According to GGA-PBE, La4Mn2FeCoSn4 in I-42m (remark: doubtful: the cell and its end members may not have kept one structure) has a mixing enthalpy with respect to P-4m2 La2MnCoSn2 and P-4m2 La2MnFeSn2 of -2.810 meV atom⁻¹.